With LAK, we obtain for 2H-InCuO2 (P63/mmc) (at 3 GPa) an electron effective mass of 0.50 m_e.
With LAK, we obtain for a sheet of SnS2 an electron effective mass of 0.37 m_e.
With PBEsol, we obtain for SrSc<sub>2</sub>TiO<sub>6</sub> (No. 123) (remark: doubtful: the gap is so narrow that the bands may be inverted) an electron effective mass of 1.05 m_e.
With PBE, we obtain for HfZrGeO<sub>6</sub> (No. 156) (remark: doubtful) an electron effective mass of 1.12 m_e.
With PBE, we obtain for SnGeS<sub>4</sub> (No. 82) an electron effective mass of 0.37 m_e.
With mBJ, we obtain for LaYIn<sub>2</sub>O<sub>6</sub> (No. 156) an electron effective mass of 0.48 m_e.
With PBEsol+U, we obtain for NaLuTi<sub>2</sub>O<sub>6</sub> (No. 38) an electron effective mass of 1.41 m_e.
Calculations on Si<sub>2</sub>P<sub>2</sub>O (No. 36) (-2% biaxial strain in the (001) plane) with TPSS yield an electron effective mass of 0.44 m_e.
Calculations on Pb5Ge3O8 (Cm) with rev-vdW-DF2 yield an electron effective mass of 0.62 m_e.
Calculations on La3ScO6 (P3m1) with r²SCAN yield an electron effective mass of 1.41 m_e.
Calculations on Cs<sub>2</sub>PbSnBr<sub>6</sub> (No. 83) with PBEsol yield an electron effective mass of 0.17 m_e.
With PBE, we obtain for In2AlP3 (I-4m2) an electron effective mass of 0.10 m_e.
Calculations on Y2HfGeO7 (Cm) with r²SCAN yield an electron effective mass of 0.60 m_e.
Calculations on Cs<sub>2</sub>Ge<sub>2</sub>Cl<sub>3</sub>Br<sub>3</sub> (No. 8) (at 1 GPa) with PBEsol yield an electron effective mass of 0.11 m_e.
Calculations on HfSiC<sub>2</sub> (No. 186) (+1.6% biaxial strain in the (0001) plane, other dimensions held) with optB88-vdW yield an electron effective mass of 0.35 m_e.
Calculations on MgSn<sub>3</sub>O<sub>4</sub> (No. 99) with LDA yield an electron effective mass of 0.42 m_e.